Simulation summary

Calculations on Ir4Cu3Pd (C222, orthorhombic) with r²SCAN yield an atomic volume of 13.4 Å3/atom.
With GGA-PBEsol, we obtain for Cu2Bi2HfO4S2 (Fmmm, orthorhombic) an atomic volume of 14.2 Å3/atom.
With MACE-MPA-0 (machine-learned potential), we obtain for the (001) face of MgHf2O5 (Cmcm, orthorhombic) (15.5 Å thick layer) a surface formation energy of 1.62 J/m^2.
With r²SCAN, we obtain for GdNiPd3In (R3m) (remark: doubtful: the cell and its end members may not have kept one structure) an alloy formation enthalpy from the F-43m parent compounds GdNi4In and GdPd4In of -1.976 meV per atom.
With r²SCAN, we obtain for the (010) face of Y2CrMoCSi2 (Cm, monoclinic) (5.6 Å thick layer) (remark: doubtful) a DOS near EF (about ±0.2 eV) of 0.454 states/eV per atom, a degree of spin polarisation around EF of 6.44 % and a highest spin moment of any atom of 2.718 μ_B.
Calculations on Zn_Al (site 2 of 2) in Hf4Nb2Al3C3 (C2/c, monoclinic) (on 1 of 6 sublattice sites) with HSE (remark: doubtful) yield an energy of substitution of 0.60 eV.
With GGA-PBEsol, we obtain for the (10-10) face of Ti3ZnN (P63/mmc, hexagonal) (9.8 Å thick layer) a surface formation energy of 2.15 J/m^2.
With r²SCAN, we obtain for the (11-20) face of PdNiF6 (R-3, rhombohedral) (9.8 Å thick layer) an EA of 7.65 eV.